Simulation summary

- Sr5Ni2Zn5 (space group C2/m): r²SCAN unscreened free-carrier plasma energy ħω_p 3.32 eV, lowest principal unscreened plasma frequency 2.99 eV, energy of the lowest-lying plasmon 7.03 eV, negative of the ratio of the real to the imaginary part of the permittivity at 633 nm 0.57, solar energy absorption of an opaque layer 35 %, visible light transmission (VLT) through a 10 nm film 37 %